First-principles data

At the GW (G0W0 from HSE06) level, In2GaAlP4 [Cm] (-3.6% biaxial strain in the (100) plane) shows a computed band gap of 1.6 eV. When unstrained Al0.25Ga0.25In0.5P (alloy, F-43m) is measured, the band gap is 2.25 eV (disordered alloy, at direct-indirect crossover composition).